Simulation summary

r²SCAN molecular dynamics predicts that one impact of a neutral 25 eV He atom on clean (100)-oriented tungsten surface (0° incidence along the surface normal, b = 1.86 Å and b = 1.99 Å for two top-layer W atoms, T_s = 0 K) (remark: one trajectory, not a mean) has a final kinetic energy of the remaining atoms after 463 fs of 4.99 eV, a potential energy change at the end of the simulation (463 fs) of 12.04 eV and an E_diss (damping into the surrounding solid, end of the 463 fs run) of 8.24 eV. r²SCAN molecular dynamics predicts that one impact of a neutral 15 eV Ar atom on bare amorphous InGaZnO4 (θ_i = 0°, aim point 0.1 Å off the centre of the largest gap between the top atoms, impact parameters 1.13 Å to O (1.8 Å below the top) and 1.83 Å to Zn (2.4 Å below the top), T = 0 K) (remark: the total energy wasn't well conserved; one trajectory, not a mean; a learned potential made the glass) has a final kinetic energy of the remaining atoms after 342 fs of 4.45 eV, a potential energy change at the end of the simulation (342 fs) of 6.03 eV and an E_diss (damping into the surrounding solid, end of the 342 fs run) of 2.37 eV. r²SCAN molecular dynamics predicts that one impact of a neutral 5 eV O atom on rearranged form of amorphous SiO2 with F (incident along the normal, on a line that passes 0.56 Å from F 1.4 Å below the top and 0.92 Å from Si 2.3 Å below the top, slab at 0 K) (remark: the total energy wasn't well conserved; one trajectory, not a mean; a learned potential made the glass) has a final kinetic energy of the remaining atoms after 283 fs of 2.02 eV, a potential energy change at the end of the simulation (283 fs) of 1.83 eV and an E_diss (damping into the surrounding solid, end of the 283 fs run) of 1.38 eV. r²SCAN molecular dynamics gives one impact of a neutral 25 eV Kr atom on Mo(110) with 0.5 ML O in threefold hollows, (2×1) (incident along the normal, on a line that passes 0.97 Å from Mo 0.1 Å below the top and 1.70 Å from Mo at the top, slab at 0 K) (remark: one trajectory, not a mean) a final kinetic energy of the remaining atoms after 376 fs of 5.94 eV, a potential energy change at the end of the simulation (376 fs) of 8.66 eV and an E_diss (damping into the surrounding solid, end of the 376 fs run) of 7.76 eV.